Relaxed structures from a DFT study of N on C's site at the C core of the Frank partial of vacancy type in SiC (P63mc)

They can include metastable forms and reference structures, such as a clean host or a free molecule. Learned potentials proposed many of the starting structures, and made any amorphous part.

The defect in the dipole's cell (C359NSi360, net moment 1 μB), relaxed in r2SCAN:
720
Lattice="15.9459 -19.0004 0.0069 16.0182 19.0004 0.1043 0 0 12.3107" pbc="T T T"
Si 19.474 -8.434 0.048
C 14.197 -6.485 0.048
C 21.253 -8.999 0.052
Si 24.798 -8.039 0.065
C 19.482 -6.547 0.069
Si 15.985 -5.93 0.065
Si 21.238 -5.864 0.072
C 16.032 -4.059 0.098
C 21.254 -4 0.089
C 10.71 -3.701 0.065
Si 17.799 -3.437 0.102
Si 12.553 -3.339 0.101
C 17.871 -1.565 0.134
Si 16.136 -0.937 0.149
Si 21.357 -0.906 0.132
C 8.985 2.859 0.122
C 19.488 3.421 0.139
Si 10.725 3.741 0.15
Si 21.252 3.981 0.129
Si 16.032 4.056 0.141
C 10.689 5.596 0.11
Si 7.115 5.744 0.066
C 21.275 5.849 0.1
C 16.007 5.928 0.116
Si 12.458 6.375 0.116
Si 17.772 6.57 0.108
C 7.128 7.649 0.063
C 12.468 8.251 0.094
C 17.767 8.463 0.088
Si 10.66 8.683 0.086
Si 15.992 9.078 0.089
C 10.663 10.561 0.067
C 12.693 -1.512 0.18
Si 10.987 -0.878 0.233
C 16.108 0.929 0.169
C 21.257 0.918 0.241
Si 14.379 1.549 0.194
Si 19.533 1.548 0.186
C 14.285 3.406 0.151
C 11.036 0.913 0.269
Si 9.214 1.021 0.403
Si 6.347 0.238 1.228
C 4.492 -0.355 1.349
C 7.999 -3.315 1.407
C 2.629 -2.9 1.449
Si 4.455 -2.305 1.421
Si 0.786 0.324 1.435
C 25.274 0.464 1.429
C 16.783 -16.752 1.476
C 18.618 -14.2 1.522
C 13.234 -14.034 1.508
Si 15.03 -13.487 1.518
Si 20.403 -13.517 1.549
C 15.043 -11.567 1.545
C 9.731 -11.095 1.522
Si 13.285 -10.821 1.539
C 7.945 -8.384 1.503
Si 11.514 -8.146 1.54
C 6.166 -5.672 1.478
Si 7.969 -5.225 1.464
Si 27.186 0.529 1.521
C 6.347 2.286 1.481
Si 2.66 2.879 1.473
C 20.402 -11.589 1.574
Si 18.607 -10.996 1.562
C 18.599 -9.097 1.58
C 13.266 -8.926 1.555
C 23.925 -8.751 1.602
Si 16.831 -8.456 1.576
Si 22.119 -8.306 1.596
C 16.845 -6.567 1.601
C 22.119 -6.439 1.608
C 11.52 -6.261 1.556
Si 18.613 -5.936 1.61
Si 13.342 -5.833 1.59
Si 23.867 -5.708 1.603
C 18.647 -4.064 1.635
C 13.399 -3.982 1.634
C 23.844 -3.891 1.603
Si 15.187 -3.419 1.643
Si 20.4 -3.402 1.635
Si 9.816 -3.014 1.609
Si 25.494 -2.966 1.598
C 29.112 -2.933 1.579
Si 24.226 -1.087 1.562
C 30.897 -0.305 1.553
C 27.369 2.523 1.577
Si 29.185 3.026 1.586
Si 8.031 3.308 1.634
Si 23.879 3.793 1.587
C 8.028 5.215 1.617
C 23.933 5.647 1.598
C 18.638 5.931 1.65
Si 25.753 6.002 1.61
Si 9.777 6.095 1.644
Si 20.417 6.504 1.638
C 9.798 7.976 1.626
Si 7.982 8.373 1.605
C 15.122 8.422 1.632
C 20.417 8.39 1.62
Si 23.994 8.721 1.612
Si 13.33 8.943 1.63
Si 18.656 9.076 1.623
C 13.319 10.841 1.609
C 18.642 10.976 1.606
Si 11.51 11.301 1.604
Si 22.202 11.414 1.603
Si 16.858 11.633 1.605
C 11.496 13.215 1.594
C 16.842 13.556 1.587
Si 13.217 14.091 1.588
Si 18.638 14.174 1.579
Si 14.971 16.756 1.565
C 15.277 -1.555 1.686
C 20.489 -1.544 1.666
Si 13.554 -0.919 1.718
Si 18.733 -0.935 1.676
C 13.559 0.923 1.743
C 18.679 0.928 1.717
Si 16.95 1.561 1.709
C 11.674 3.317 1.697
C 16.889 3.438 1.682
C 22.092 3.357 1.671
Si 13.408 3.99 1.689
Si 18.642 4.053 1.675
C 13.37 5.839 1.658
Si 15.126 6.536 1.652
C 9.951 -1.179 1.793
Si 11.826 1.506 1.795
Si 22.177 1.5 1.811
C 8.765 -0.071 2.04
C 7.284 -0.558 2.606
Si 7.178 -2.51 2.901
Si 3.561 0.307 2.923
Si 24.467 1.268 2.928
C 14.043 -16.69 3.016
Si 15.87 -16.097 3.021
Si 8.847 -7.85 3.042
C 8.833 -5.947 3.02
Si 5.312 -4.948 3.009
C 5.346 -3.001 2.97
C 1.72 -0.324 2.962
C 3.585 2.238 3.003
Si 5.398 2.91 3.029
C 15.914 -14.171 3.052
Si 17.71 -13.555 3.065
Si 12.381 -13.296 3.051
C 17.718 -11.636 3.094
C 12.385 -11.38 3.073
Si 15.942 -10.968 3.089
Si 21.264 -10.885 3.122
Si 10.636 -10.569 3.064
C 15.936 -9.072 3.109
C 21.253 -8.998 3.129
C 10.601 -8.674 3.072
Si 14.179 -8.366 3.101
Si 19.474 -8.434 3.125
Si 24.799 -8.04 3.143
C 14.197 -6.486 3.126
C 19.482 -6.547 3.146
C 24.801 -6.171 3.141
Si 15.985 -5.93 3.143
Si 21.238 -5.864 3.15
Si 10.661 -5.573 3.095
Si 26.521 -5.261 3.139
C 10.71 -3.706 3.143
Si 22.993 -3.311 3.141
C 26.493 -3.334 3.135
Si 28.159 -2.328 3.114
C 23.154 -1.419 3.125
C 28.07 -0.27 3.074
Si 29.959 0.355 3.093
C 24.702 3.098 3.109
Si 26.542 3.323 3.124
C 5.383 4.87 3.08
C 26.603 5.251 3.146
Si 7.115 5.746 3.144
Si 23.075 6.325 3.145
C 7.128 7.651 3.143
C 23.076 8.205 3.15
C 10.663 10.561 3.145
C 21.304 10.847 3.144
C 15.974 10.981 3.148
Si 14.174 11.554 3.145
Si 19.538 11.585 3.142
C 14.148 13.494 3.129
C 19.529 13.507 3.122
Si 15.928 14.189 3.123
C 15.905 16.117 3.105
Si 17.726 16.751 3.091
C 16.032 -4.059 3.176
C 21.254 -4 3.167
Si 17.799 -3.437 3.179
Si 12.551 -3.339 3.177
C 17.872 -1.565 3.213
Si 16.137 -0.936 3.226
Si 21.356 -0.906 3.21
C 8.986 2.861 3.196
C 14.288 3.408 3.232
C 19.487 3.421 3.216
Si 10.729 3.744 3.227
Si 21.251 3.981 3.207
Si 16.031 4.056 3.219
C 10.688 5.6 3.191
C 21.275 5.848 3.178
C 16.008 5.929 3.194
Si 12.458 6.375 3.193
Si 17.772 6.57 3.186
C 12.468 8.251 3.173
C 17.767 8.463 3.166
Si 10.66 8.681 3.164
Si 21.321 8.953 3.156
Si 15.992 9.078 3.166
C 12.691 -1.512 3.256
Si 10.983 -0.874 3.305
C 16.115 0.929 3.252
C 21.254 0.918 3.318
Si 14.386 1.549 3.272
Si 19.53 1.548 3.263
C 11.038 0.915 3.362
Si 9.218 1.022 3.471
Si 6.348 0.235 4.303
C 4.492 -0.356 4.426
Si 7.969 -5.225 4.541
C 7.999 -3.314 4.484
C 2.629 -2.901 4.527
Si 4.454 -2.306 4.498
Si 0.787 0.324 4.512
C 25.275 0.463 4.506
C 16.783 -16.752 4.554
C 18.618 -14.2 4.6
C 13.234 -14.034 4.585
Si 15.03 -13.487 4.595
Si 20.403 -13.517 4.626
C 15.043 -11.567 4.622
C 9.731 -11.095 4.6
Si 18.607 -10.996 4.64
Si 13.286 -10.821 4.616
C 13.266 -8.927 4.633
C 7.945 -8.384 4.581
Si 11.514 -8.147 4.618
C 11.521 -6.262 4.634
C 6.165 -5.672 4.556
Si 24.226 -1.087 4.64
C 30.898 -0.305 4.631
Si 27.187 0.529 4.599
C 6.347 2.286 4.558
Si 2.66 2.879 4.551
Si 14.971 16.756 4.642
C 20.402 -11.589 4.652
C 18.599 -9.097 4.658
C 23.925 -8.751 4.68
Si 16.831 -8.456 4.654
Si 22.119 -8.306 4.673
C 16.845 -6.567 4.679
C 22.119 -6.439 4.686
Si 18.613 -5.936 4.688
Si 13.342 -5.833 4.667
Si 23.867 -5.708 4.681
C 18.647 -4.064 4.713
C 13.4 -3.982 4.711
C 23.845 -3.891 4.68
Si 15.187 -3.419 4.72
Si 20.4 -3.402 4.712
Si 9.816 -3.014 4.683
Si 25.494 -2.966 4.676
C 29.112 -2.933 4.656
C 20.489 -1.544 4.744
C 27.369 2.523 4.655
Si 29.185 3.026 4.664
Si 8.032 3.307 4.706
C 22.092 3.357 4.748
Si 23.879 3.793 4.664
C 8.029 5.214 4.696
C 23.933 5.647 4.676
C 13.37 5.839 4.736
C 18.639 5.931 4.728
Si 25.753 6.002 4.687
Si 9.776 6.095 4.722
Si 15.126 6.537 4.73
Si 20.417 6.504 4.715
C 9.798 7.976 4.706
Si 7.982 8.373 4.684
C 15.122 8.422 4.709
C 20.417 8.39 4.698
Si 23.994 8.722 4.69
Si 13.33 8.943 4.707
Si 18.656 9.076 4.701
C 13.319 10.841 4.687
C 18.642 10.976 4.685
Si 11.51 11.301 4.682
Si 22.202 11.414 4.681
Si 16.858 11.633 4.683
C 11.496 13.215 4.671
C 16.842 13.555 4.665
Si 13.217 14.091 4.665
Si 18.638 14.173 4.657
C 15.278 -1.554 4.764
Si 13.555 -0.919 4.79
Si 18.734 -0.935 4.754
C 13.561 0.924 4.824
C 18.68 0.928 4.798
Si 16.952 1.561 4.789
C 11.675 3.317 4.78
C 16.889 3.438 4.761
Si 13.409 3.99 4.766
Si 18.642 4.053 4.753
C 9.951 -1.18 4.875
Si 11.828 1.506 4.875
Si 22.178 1.5 4.887
C 8.766 -0.07 5.118
C 7.283 -0.555 5.689
C 5.347 -3.001 6.048
Si 7.179 -2.509 5.977
C 1.721 -0.324 6.04
Si 3.563 0.307 6
Si 24.468 1.268 6.005
C 14.043 -16.69 6.094
Si 15.87 -16.097 6.099
C 15.914 -14.171 6.129
Si 17.71 -13.555 6.142
Si 12.381 -13.296 6.129
Si 10.636 -10.569 6.142
Si 8.847 -7.849 6.12
C 8.834 -5.945 6.098
Si 5.312 -4.948 6.087
C 3.587 2.238 6.082
Si 5.4 2.911 6.105
C 17.717 -11.636 6.172
C 12.385 -11.38 6.151
Si 15.942 -10.968 6.166
Si 21.264 -10.886 6.2
C 15.936 -9.072 6.186
C 21.253 -8.999 6.207
C 10.601 -8.673 6.15
Si 14.179 -8.365 6.179
Si 19.474 -8.434 6.203
Si 24.798 -8.039 6.22
C 14.197 -6.485 6.204
C 19.482 -6.548 6.224
C 24.801 -6.171 6.219
Si 15.985 -5.93 6.22
Si 21.238 -5.864 6.227
Si 10.662 -5.572 6.172
Si 26.521 -5.261 6.217
C 21.254 -4 6.245
C 10.711 -3.703 6.22
Si 22.994 -3.311 6.219
C 26.493 -3.334 6.212
Si 28.159 -2.328 6.192
C 23.155 -1.419 6.202
C 28.071 -0.27 6.152
Si 29.959 0.355 6.17
C 24.702 3.098 6.186
Si 26.542 3.323 6.201
C 5.382 4.87 6.159
C 26.603 5.251 6.223
Si 7.115 5.743 6.222
Si 23.076 6.325 6.223
C 7.128 7.649 6.222
C 23.076 8.205 6.228
C 17.767 8.463 6.244
Si 10.66 8.683 6.241
Si 21.322 8.954 6.234
Si 15.992 9.078 6.244
C 10.663 10.561 6.222
C 21.304 10.848 6.222
C 15.974 10.981 6.226
Si 14.174 11.554 6.222
Si 19.539 11.586 6.22
C 14.148 13.494 6.206
C 19.53 13.508 6.2
Si 15.928 14.189 6.201
C 15.905 16.117 6.183
Si 17.727 16.751 6.168
C 16.032 -4.059 6.254
Si 17.799 -3.437 6.257
Si 12.553 -3.34 6.252
C 17.872 -1.565 6.291
C 12.695 -1.512 6.333
Si 16.136 -0.936 6.303
Si 21.357 -0.906 6.287
C 16.112 0.929 6.335
Si 19.534 1.548 6.341
Si 14.384 1.55 6.349
C 8.987 2.86 6.272
C 14.287 3.407 6.312
C 19.488 3.421 6.294
Si 10.727 3.743 6.304
Si 21.252 3.981 6.284
Si 16.033 4.056 6.298
C 10.689 5.597 6.272
C 21.275 5.849 6.256
C 16.007 5.929 6.272
Si 12.458 6.375 6.27
Si 17.772 6.57 6.264
C 12.468 8.251 6.251
Si 10.988 -0.879 6.376
C 21.257 0.918 6.396
C 11.038 0.91 6.454
Si 9.219 1.024 6.541
Si 6.349 0.237 7.381
C 4.496 -0.355 7.505
C 16.783 -16.752 7.631
C 6.168 -5.669 7.633
Si 7.972 -5.222 7.619
C 8.004 -3.306 7.563
C 2.63 -2.9 7.605
Si 4.456 -2.305 7.576
Si 0.786 0.324 7.59
C 25.276 0.463 7.584
C 6.351 2.286 7.637
Si 2.66 2.879 7.628
C 18.617 -14.2 7.678
C 13.234 -14.034 7.663
Si 15.03 -13.487 7.673
Si 20.402 -13.517 7.704
C 15.043 -11.567 7.7
C 20.401 -11.589 7.73
C 9.731 -11.095 7.677
Si 18.606 -10.995 7.718
Si 13.285 -10.821 7.694
C 18.599 -9.097 7.736
C 13.266 -8.926 7.711
Si 16.831 -8.456 7.732
C 7.946 -8.383 7.659
Si 11.515 -8.146 7.695
C 11.521 -6.26 7.712
Si 13.342 -5.831 7.746
C 29.112 -2.933 7.734
Si 24.226 -1.087 7.717
C 30.898 -0.305 7.709
Si 27.187 0.529 7.676
C 27.369 2.523 7.733
Si 29.185 3.026 7.741
Si 23.879 3.793 7.742
C 11.496 13.215 7.749
C 16.842 13.556 7.743
Si 13.217 14.091 7.743
Si 18.639 14.174 7.735
Si 14.971 16.756 7.72
C 23.925 -8.75 7.758
Si 22.119 -8.305 7.751
C 16.846 -6.567 7.756
C 22.119 -6.439 7.764
Si 18.613 -5.936 7.765
Si 23.867 -5.708 7.758
C 18.648 -4.064 7.79
C 13.399 -3.977 7.79
C 23.845 -3.891 7.758
Si 15.188 -3.42 7.798
Si 20.401 -3.402 7.79
Si 9.821 -3.013 7.76
Si 25.494 -2.966 7.754
C 15.277 -1.554 7.843
C 20.49 -1.544 7.822
Si 18.735 -0.935 7.832
Si 8.037 3.301 7.785
C 16.892 3.438 7.838
C 22.093 3.357 7.826
Si 13.413 3.989 7.848
Si 18.644 4.054 7.83
C 8.03 5.207 7.777
C 23.933 5.647 7.753
C 13.366 5.836 7.814
C 18.639 5.931 7.805
Si 25.754 6.002 7.765
Si 9.774 6.099 7.798
Si 15.126 6.536 7.807
Si 20.418 6.504 7.793
C 9.797 7.978 7.783
Si 7.981 8.375 7.761
C 15.121 8.421 7.787
C 20.417 8.391 7.776
Si 23.994 8.722 7.767
Si 13.329 8.943 7.785
Si 18.656 9.076 7.779
C 13.319 10.841 7.765
C 18.642 10.976 7.762
Si 11.51 11.302 7.759
Si 22.203 11.416 7.758
Si 16.858 11.633 7.761
Si 13.557 -0.924 7.865
C 13.551 0.919 7.915
C 18.683 0.928 7.874
Si 11.835 1.505 7.94
Si 16.957 1.562 7.867
C 11.67 3.302 7.871
C 9.968 -1.17 7.956
Si 22.179 1.5 7.965
C 8.791 -0.065 8.197
C 7.296 -0.544 8.769
C 5.351 -2.997 9.126
Si 7.184 -2.505 9.059
C 1.721 -0.323 9.117
Si 3.562 0.308 9.077
Si 24.468 1.268 9.083
C 14.043 -16.69 9.171
Si 15.87 -16.097 9.176
C 15.914 -14.171 9.207
Si 17.71 -13.555 9.22
Si 12.381 -13.296 9.206
C 17.717 -11.636 9.25
C 12.385 -11.38 9.229
Si 15.942 -10.968 9.244
Si 10.637 -10.569 9.219
C 10.601 -8.673 9.228
Si 8.848 -7.849 9.197
C 8.836 -5.943 9.176
Si 5.314 -4.946 9.165
C 28.071 -0.27 9.23
Si 29.959 0.355 9.248
C 3.587 2.239 9.158
Si 5.398 2.912 9.183
C 5.381 4.871 9.236
Si 17.727 16.752 9.246
Si 21.263 -10.885 9.277
C 15.936 -9.072 9.264
C 21.253 -8.999 9.285
Si 14.179 -8.365 9.256
Si 19.474 -8.434 9.281
Si 24.798 -8.039 9.298
C 14.197 -6.485 9.281
C 19.482 -6.547 9.301
C 24.801 -6.17 9.297
Si 15.986 -5.93 9.298
Si 21.238 -5.864 9.305
Si 10.663 -5.572 9.25
Si 26.521 -5.261 9.295
C 16.033 -4.059 9.331
C 21.254 -4 9.322
C 10.713 -3.699 9.298
Si 17.8 -3.437 9.335
Si 12.552 -3.336 9.332
Si 22.994 -3.311 9.297
C 26.493 -3.334 9.29
Si 28.159 -2.327 9.27
C 23.155 -1.419 9.28
C 24.702 3.098 9.264
Si 26.542 3.323 9.279
C 26.603 5.251 9.301
C 10.686 5.606 9.347
Si 7.113 5.745 9.299
C 21.276 5.849 9.333
C 16.008 5.929 9.35
Si 23.076 6.326 9.301
Si 12.459 6.378 9.348
Si 17.773 6.57 9.341
C 7.127 7.65 9.298
C 23.076 8.205 9.305
C 12.467 8.252 9.328
C 17.767 8.463 9.321
Si 10.659 8.683 9.319
Si 21.322 8.954 9.311
Si 15.992 9.078 9.322
C 10.663 10.562 9.3
C 21.305 10.849 9.3
C 15.974 10.981 9.303
Si 14.174 11.554 9.3
Si 19.539 11.586 9.297
C 14.148 13.494 9.284
C 19.531 13.509 9.277
Si 15.928 14.189 9.279
C 15.905 16.118 9.26
C 17.873 -1.565 9.368
C 12.687 -1.496 9.413
Si 16.138 -0.936 9.381
Si 21.358 -0.906 9.365
C 16.117 0.928 9.408
Si 19.534 1.548 9.419
Si 14.394 1.551 9.428
C 9.011 2.84 9.358
C 14.293 3.406 9.387
C 19.489 3.421 9.372
Si 10.727 3.763 9.384
Si 21.253 3.981 9.362
Si 16.037 4.057 9.375
Si 10.98 -0.9 9.46
N 11.037 0.887 9.521
C 21.258 0.918 9.474
Si 9.198 1.012 9.633
Si 6.344 0.24 10.46
C 8.005 -3.309 10.643
C 4.494 -0.353 10.582
C 16.783 -16.752 10.709
C 13.234 -14.034 10.741
C 7.946 -8.383 10.736
C 6.168 -5.669 10.711
Si 7.972 -5.224 10.698
C 2.63 -2.9 10.682
Si 4.456 -2.304 10.654
Si 0.786 0.325 10.667
C 25.276 0.463 10.661
C 6.351 2.288 10.712
Si 2.66 2.88 10.706
C 18.617 -14.199 10.755
Si 15.03 -13.487 10.75
Si 20.402 -13.517 10.782
C 15.042 -11.567 10.777
C 20.401 -11.589 10.807
C 9.731 -11.095 10.755
Si 18.606 -10.995 10.795
Si 13.285 -10.821 10.772
C 18.599 -9.096 10.813
C 13.266 -8.926 10.788
C 23.925 -8.75 10.835
Si 16.831 -8.456 10.809
Si 22.119 -8.305 10.829
Si 11.515 -8.146 10.773
C 16.846 -6.567 10.834
C 22.119 -6.439 10.842
C 11.521 -6.259 10.789
Si 18.613 -5.936 10.843
Si 13.342 -5.831 10.822
Si 23.867 -5.708 10.836
C 23.845 -3.891 10.836
Si 9.821 -3.015 10.84
Si 25.494 -2.966 10.831
C 29.112 -2.933 10.812
Si 24.226 -1.087 10.795
C 30.897 -0.305 10.786
Si 27.187 0.529 10.754
C 27.369 2.523 10.81
Si 29.185 3.026 10.819
Si 23.879 3.793 10.82
C 8.029 5.21 10.848
C 23.933 5.647 10.831
Si 25.754 6.002 10.843
Si 7.981 8.375 10.839
Si 23.994 8.722 10.845
C 13.319 10.841 10.843
C 18.642 10.977 10.84
Si 11.51 11.302 10.837
Si 22.203 11.415 10.836
Si 16.858 11.633 10.838
C 11.496 13.215 10.827
C 16.843 13.556 10.82
Si 13.217 14.091 10.821
Si 18.639 14.174 10.812
Si 14.971 16.757 10.798
C 18.648 -4.064 10.868
C 13.399 -3.977 10.865
Si 15.188 -3.42 10.875
Si 20.401 -3.402 10.868
C 15.277 -1.554 10.918
C 20.49 -1.544 10.9
Si 18.735 -0.935 10.91
Si 16.956 1.562 10.944
Si 8.036 3.305 10.87
C 11.666 3.295 10.917
C 16.892 3.438 10.916
C 22.093 3.357 10.904
Si 13.41 3.986 10.918
Si 18.644 4.054 10.908
C 13.365 5.834 10.89
C 18.639 5.931 10.883
Si 9.774 6.099 10.879
Si 15.126 6.535 10.885
Si 20.418 6.504 10.871
C 9.797 7.978 10.861
C 15.121 8.42 10.865
C 20.417 8.391 10.853
Si 13.329 8.943 10.863
Si 18.656 9.076 10.856
C 9.967 -1.163 11.014
Si 13.557 -0.925 10.954
C 13.542 0.918 10.962
C 18.683 0.928 10.952
Si 11.826 1.5 11.036
Si 22.179 1.5 11.044
C 8.777 -0.062 11.269
C 7.29 -0.553 11.834
Si 7.181 -2.509 12.136
C 14.043 -16.69 12.249
Si 5.313 -4.947 12.243
C 5.348 -2.998 12.203
C 1.72 -0.323 12.195
Si 3.561 0.308 12.156
Si 24.468 1.268 12.16
C 3.587 2.239 12.235
Si 15.87 -16.097 12.254
C 15.914 -14.171 12.285
Si 17.71 -13.555 12.298
Si 12.381 -13.296 12.284
C 17.717 -11.636 12.327
C 12.385 -11.38 12.306
Si 15.942 -10.968 12.322
Si 10.636 -10.569 12.297
C 15.936 -9.072 12.341
C 10.601 -8.673 12.305
Si 14.179 -8.365 12.334
Si 8.847 -7.85 12.275
C 8.834 -5.946 12.253
Si 10.662 -5.572 12.328
Si 28.159 -2.328 12.348
C 28.07 -0.27 12.307
Si 29.959 0.355 12.326
Si 5.399 2.911 12.262
C 24.702 3.098 12.342
C 5.382 4.87 12.313
C 15.905 16.117 12.338
Si 17.726 16.752 12.324
Si 21.264 -10.885 12.355
C 24.801 -6.171 12.374
Si 26.521 -5.261 12.372
Si 22.994 -3.311 12.375
C 26.493 -3.334 12.368
C 23.155 -1.42 12.358
Si 26.542 3.323 12.357
C 26.603 5.251 12.379
Si 23.076 6.325 12.378
C 23.076 8.205 12.382
Si 21.322 8.954 12.389
C 21.304 10.848 12.377
C 15.974 10.981 12.381
Si 14.174 11.554 12.378
Si 19.539 11.586 12.375
C 14.148 13.494 12.362
C 19.53 13.509 12.355
Si 15.928 14.189 12.356
